Computed values

Task: estimate the HSE06 on r²SCAN geometries result for an O atom (bonded to 3 In; 3.50 Å from the defect) at interstitial H (charge -1; as H on metal; nearest metals In at 1.8 Å, In at 1.9 Å, In at 2.7 Å, In at 3.0 Å and Zn at 3.2 Å) in amorphous 3:2:1 indium-gallium-zinc oxide (remark: such values missed their lab check; a learned potential made the glass; usually not the lowest form at this charge).
Answer: ¹⁷O quadrupole coupling constant (C_Q) 2.82 MHz

Q: What does LAK on r²SCAN geometries give for an O atom (bonded to 1 In, 1 Ga and 2 Zn at 1.90 to 2.28 Å) in amorphous 1:3:6 indium-gallium-zinc oxide (quenched sample no. 5, free of defects) (remark: such values missed their lab check; a learned potential made the glass)?
A: The ¹⁷O quadrupole coupling constant (C_Q) is -1.89 MHz.

Task: estimate the r²SCAN with semicore states result for an O atom (bonded to 2 Ga and 1 Zn at 1.82 to 1.88 Å) in amorphous Ga-Zn oxide (Ga:Zn = 2:1) (defect-free, quenched sample 8) (remark: such values missed their lab check; a learned potential made the glass).
Answer: ¹⁷O quadrupole coupling constant (C_Q) 5.72 MHz

Q: What does r²SCAN with semicore states give for an O atom (bonded to 4 In at 2.15 to 2.26 Å) in amorphous 3:1:1 indium-gallium-zinc oxide (quenched sample no. 7, free of defects) (remark: such values missed their lab check; a learned potential made the glass)?
A: The ¹⁷O quadrupole coupling constant (C_Q) is -1.78 MHz.

Q: What does r²SCAN with semicore states give for an O atom (bonded to 4 Zn at 1.94 to 2.06 Å) in amorphous oxide of Ga and Zn in the atomic ratio 1:5 (quenched sample no. 6, free of defects) (remark: such values missed their lab check; a learned potential made the glass)?
A: The ¹⁷O quadrupole coupling constant (C_Q) is 2.51 MHz.

Task: estimate the r2SCAN meta-GGA result for an O atom (bonded to 3 Ga; 2.91 Å from the defect) at interstitial H (charge -1; as a hydroxyl; nearest metals Ga at 2.4 Å, Ga at 2.5 Å, Ga at 2.8 Å, Ga at 3.0 Å and Ga at 3.2 Å) in amorphous oxide of Ga and Zn in the atomic ratio 5:1 (remark: such values missed their lab check; a learned potential made the glass; metals trap two of the electrons; includes a lasting rearrangement of the glass).
Answer: ¹⁷O quadrupole coupling constant (C_Q) 5.39 MHz and quadrupolar asymmetry parameter η_Q 0.39

Q: What does LAK on r²SCAN geometries give for an O atom (bonded to 1 Ga and 2 Zn; to 1 In, 1 Ga and 2 Zn without the defect; 3.47 Å from the defect) at interstitial H (charge -1; as a hydroxyl; nearest metals In at 2.5 Å, Zn at 2.6 Å, In at 2.7 Å, In at 2.7 Å and Zn at 2.8 Å) in amorphous 1:2:1 indium-gallium-zinc oxide (remark: such values missed their lab check; a learned potential made the glass; it may ionize in a larger cell; metals trap two of the electrons, and in HSE06 such forms are almost never as stable as charge +1; includes a lasting rearrangement of the glass)?
A: The ¹⁷O quadrupole coupling constant (C_Q) is -4.54 MHz.

Task: estimate the r2SCAN meta-GGA result for an O atom (bonded to 1 In, 1 Ga and 2 Zn; 2.88 Å from the defect) at interstitial H (charge -1; as a hydroxyl; nearest metals Zn at 2.3 Å, Zn at 2.4 Å, Zn at 2.5 Å, Zn at 2.6 Å and In at 2.8 Å) in amorphous 2:1:3 indium-gallium-zinc oxide (remark: such values missed their lab check; a learned potential made the glass; metals trap two of the electrons, and in HSE06 such forms are almost never as stable as charge +1; includes a lasting rearrangement of the glass).
Answer: ¹⁷O quadrupole coupling constant (C_Q) 3.18 MHz and quadrupolar asymmetry parameter η_Q 0.64